Calculated properties

mixed Cl/F-terminated Ge(100)-(2×1), made from the one-Cl-per-dimer-atom surface by replacing 0.8 Cl per nm² with F (1.28 nm² cell) was studied in r2SCAN+rVV10 (remark: from a provisional projection), where its ⟨ICOHP⟩ of F–Ge bonds, added F bound to 1 Ge equals -7.03 eV and its ICOBI_avg (F–Ge) for added F with 1 F–Ge bonds equals 0.69.